Computed values

## germanium, H_i-V_Ge pair, at the measured lattice, charge -2, spin 1/2, about Cs symmetry, nucleus: Ge with 4 Ge at 2.46 to 2.54 Å, 2.54 Å from the atom with the most spin, mean of 2 alike
PBEsol on HSE06 geometries results
remark: probably depends on the cell's size; sensitive to the k-mesh; the isotropic part lacks core polarization
isotropic component of the germanium-73 hyperfine tensor: -19.5 MHz
⁷³Ge anisotropic hf coupling A_aniso (A∥ = A_iso + 2A_aniso): -2.57 MHz